Computed values

K2TaNbO6 in C2, Cl substituting for O (site 1 of 5), 1 in 18 by WC (remark: doubtful: it includes the strain energy of another functional's geometry) => substitution energy 2.48 eV
PdPtSi$_2$ in Pmn2$_1$, Ga$_{Si}$ (site 1 of 2), 1 in 16 by LDA => substitution energy -0.34 eV
zincblende ScN, Pb$_{Sc}$, 1 in 16 by GGA-PBE (remark: doubtful: it includes the strain energy of another functional's geometry) => substitution energy 5.37 eV
ScGeSbTe4 in R3m, Sn substituting for Sb, 1 in 4 by r²SCAN+rVV10 => substitution energy -0.72 eV